## monoclinic InGa5TeSe5 (Cm, #8)
PET-OMat-S+D3(BJ) (machine-learned potential) results
average volume per atom: 26 A^3/atom

## tetragonal Au2AgZn(110) surface (P4/mmm, #123), 10.4-Å-thick slab
PBEsol results
remark: doubtful
DOS near E_F (about ±0.2 eV): 0.236 states/eV per atom

## VWRu, (100)-oriented film, thickness ~8 Å, Fe replacing the outermost Ru atoms
r2SCAN results
remark: doubtful
DOS near E_F (about ±0.2 eV): 0.917 states/eV per atom
spin polarization ratio near the Fermi energy: -29.05 %
highest spin magnetic moment among all atomic sites: 2.941 μ_B

## monoclinic InB4Sb5 (Cm, #8), Ge on the B site (site 2 of 2), 1/12 substitution
r2SCAN results
lattice constant a: 6.822 Å
b-axis length: 19.71 Å
unit cell dimension c: 3.912 Å
⟨d⟩ from the doped site to its 4 NNs: 2.626 Å
volume change per atom: 3.471 %

## orthorhombic BaGeAsP (I2_12_12_1, #24)
PBEsol results
polycrystalline shear modulus in the Voigt-Reuss-Hill approximation: 20.55 GPa
polycrystalline Young's modulus (Hill): 53.80 GPa
highest phonon frequency at q = 0 for the cell used in the calculation: 360.9 cm⁻¹
enthalpy of mixing ΔH_mix from the I-42d end members BaGeP2 and BaGeAs2: 5.869 meV/atom
Poisson's ratio ν_H in the Hill approximation: 0.309
longitudinal wave velocity of the polycrystalline aggregate: 3.874 km s⁻¹

## beta-KP2BiSe6, Sn on the Bi site, 1/4 substitution
HSE06 results
energy of substitution: 0.8 eV

## KOsOCl4 (C2/m), sheet, 1 layer
vdW-DF2 results
calculated energy gap: 0.0 eV

## RuGaF6 (R-3), neutral F vacancy, 32-atom cell
r2SCAN results
mean outward relaxation of the nearest neighbours around the defect: 0.055 Å
displacement d_max of the most displaced host atom: 0.293 Å

## orthorhombic La2Ir5Ni5 (Pmmm, #47), Ag on the Ir site (next to 4 Ir and 4 Ni), 20% Ag substitution
r2SCAN results
lattice constant a: 4.069 Å
b-axis length: 5.238 Å
unit cell dimension c: 9.090 Å
⟨d⟩ from the doped site to its 8 NNs: 2.685 Å
volume change per atom: 2.160 %

## Ca2AuCu3Ge4 (P-4m2), Pt substituting for Au, 1 in 4
r2SCAN results
DOS near E_F (about ±0.4 eV): 0.362 states/eV per atom

## tetragonal ZrNbGa (I4/mmm, #139)
r²SCAN+SOC results
DOS near E_F (about ±0.4 eV): 0.753 states/eV per atom

## cubic SrTiF6(001) surface (Fm-3m, #225), 12.8-Å-thick slab
HSE06 results
calculated minimum direct band gap: 6.886 eV

## Y3FeAg, (010)-oriented film, about 8 Å thick, orientation given in the ordered crystal's axes, with zinc in place of the outermost silver
HSE06 results
calculated energy gap: 0.0 eV

## orthorhombic CaAg2 (Imma, #74), neutral Ca monovacancy, 24-atom simulation cell
r2SCAN results
mean outward relaxation of the nearest neighbours around the defect: -0.018 Å
displacement d_max of the most displaced host atom: 0.102 Å

## tetragonal Cs3LaI6 (P4_2/m, #84), Se on the I site (5-fold site), 1/24 substitution
r2SCAN results
calculated largest energy gap near the Fermi level: 2.209 eV
calculated highest occupied to lowest unoccupied eigenvalue gap: 1.066 eV

## V7Co6, (10-11) film, about 8 Å thick, with Ni for the outermost Co
r2SCAN results
remark: doubtful: the cells may differ in a second way, such as a distortion that only some of them made, so their differences needn't come from the stated change
DOS near E_F (about ±0.2 eV): 0.980 states/eV per atom
spin polarization ratio near the Fermi energy: -7.44 %
highest spin magnetic moment among all atomic sites: 1.794 μ_B

## monoclinic Ca2NbN3(001) surface (C2/c, #15), 7.9-Å-thick slab
HSE06 results
calculated energy gap: 2.6 eV

## BaMg5Al2 (Immm), Sr substituting for Ba, 12.5% Sr
SOGGA results
DOS near E_F (about ±0.4 eV): 0.433 states/eV per atom

## MgHfSn2 (R-3m), (10-10) surface, 8.6 Å film
r²SCAN+SOC results
DOS near E_F (about ±0.2 eV): 0.395 states/eV per atom

## hexagonal Hf6CuTe2(10-10) surface (P-62m, #189), 19.5-Å-thick slab
PBEsol results
DOS near E_F (about ±0.2 eV): 0.874 states/eV per atom

## monoclinic Ga2Ge2O7 (C2/m, #12), In on the Ge site, 1/6 substitution
HSE06 results
calculated largest energy gap near the Fermi level: 2.348 eV
calculated highest occupied to lowest unoccupied eigenvalue gap: 1.508 eV
net μ_spin per cell: 1 μ_B
highest spin magnetic moment among all atomic sites: 0.758 μ_B

## Ge8SSe3Te4 (Pm), P substituting for Te (site 4 of 4), 1 in 8
OFR2 results
remark: doubtful: it includes the strain energy of another functional's geometry
energy of substitution: 0.6 eV

## trigonal Ca3PdGa3Ge2 (P31m, #157), neutral Ge-on-Pd antisite defect, pure-element reservoirs, 54-atom supercell
r2SCAN results
ΔE_f: 0.9 eV

## BaPd5Au7 (Imm2), Pt substituting for Pd (next to 7 Au and 3 Pd), 10% Pt
PBEsol results
DOS near E_F (about ±0.4 eV): 0.501 states/eV per atom

## monoclinic TaCl4 (C2/m, #12), Nb on the Ta site, 1/12 substitution
HSE06+D3(BJ) results
energy of substitution: 0.1 eV

## orthorhombic Sr2SnO4 (Cmce, #64), Cd on the Sn site, 1/4 substitution
rVV10+U results
net μ_spin per cell: 1.991 μ_B
highest spin magnetic moment among all atomic sites: 0.246 μ_B

## LaNi2Ga, (10-10)-oriented film, about 11 Å thick, orientation given in the ordered crystal's axes, with yttrium in place of the outermost lanthanum
r2SCAN results
electron work function: 3.7 eV

## tetragonal ScTi2Al4 (I4/mmm, #139), Zr on the Ti site, 1/8 substitution
r²SCAN+SOC results
DOS near E_F (about ±0.4 eV): 0.821 states/eV per atom

## tetragonal Mg4Sc3Ag (P4/mmm, #123), Hf on the Sc site (14-fold site), 1/12 substitution
MS-B86bl results
remark: doubtful: it includes the strain energy of another functional's geometry
energy of substitution: 0.7 eV

## monoclinic Hg2AlGa3Se4 (Cm, #8)
PBEsol results
D_calc: 5.974 g cm⁻³
average nearest-neighbor distance ⟨d_NN⟩: 2.614 Å
lattice constant a: 22.01 Å
b-axis length: 3.734 Å
unit cell dimension c: 6.473 Å
∠(a, c) of the conventional cell: 95.03 °

## NbMo5Ir2 (P-4m2), Ti substituting for Mo (site 1 of 2), 1 in 20
r²SCAN+rVV10 results
remark: doubtful: it includes the strain energy of another functional's geometry
energy of substitution: -1.2 eV

## hexagonal Na2AgAuTe2 (P-6m2, #187)
PBEsol results
calculated energy gap: 0.0 eV